First-principles data

crystal & symmetry & method & result \\
\hline
C14 Ti$_2$Ni$_3$Si & - & r2SCAN meta-GGA & average Ti Bader charge 1.34 e; average Ni Bader charge -0.79 e; average Si Bader charge -0.32 e \\
ScHf4Co5 & P4/mmm & r2SCAN meta-GGA & computed energy gap 0.00 eV \\